First-principles data

rutile germanium dioxide in P4_2/mnm, Ga_Ge-Si_Ge pair, charge +1, spin 1, about Cs symmetry, nucleus: Ge with 6 O at 1.82 to 1.98 Å, 1.98 Å from the atom with the most spin; HSE06 hybrid DFT; ⁷³Ge quadrupolar coupling constant: 20.7 MHz; asymmetry parameter η: 0.16; N↑ − N↓ in the atom's Voronoi cell: -0.008 electrons; net s-electron spin within the atom's projector augmented-wave sphere: -0.003 electrons; integrated p spin density inside the atomic PAW sphere: -0.007 electrons; Nd↑ − Nd↓ in the atom's PAW sphere: -0.002 electrons